{"formula": "B adatom on Rh(211) precovered with 11.2 B atoms per nm²", "case": "surface cell area 1.78 nm²", "xc": "rev-vdW-DF2", "shortest bond from adsorbate B to surface B [Å]": 1.71, "shortest bond from adsorbate B to surface Rh [Å]": 2.09}